First-principles data

## Pb2TeS (P4/mmm), +3.6% shear strain between [110] and [001]
PET-OMAD-S (machine-learned potential) results
energy difference ΔE with respect to the unstrained lattice: 1.213 meV per atom
shear component of the stress tensor: 0.368 GPa